First-principles data

formula  space group  functional  result
Mo2AlLi3O6  C2/m  r²SCAN+U  net magnetic moment μ 0.0 μB per atom
IrAsTe  Pmn21  HSE06  theoretical E_g^dir 2.01 eV
orthorhombic perovskite InBiO3  Pna21  DD-r²SCANH with spin-orbit coupling  theoretical bandgap 4.3 eV
InRhY  Pnma  r2SCAN  G-modulus 27 GPa; Young's modulus 75 GPa